crystal, space group, system, theory, result
CaLa2Ag5Au, #38, -, DFT-r2SCAN, mean interatomic distance between gold and its 3 nearest neighbouring atoms 2.796 Å
sillimanite (Al2SiO5), Pnma, "C substituting for O (next to 1 Al and 1 Si), 1 in 20", DFT-HSE06, a 7.740 Å; unit-cell parameter b 5.760 Å; lattice parameter c 7.539 Å; average distance from the impurity site to the 2 nearest atoms 1.825 Å; relative change in volume per atom 1.122 %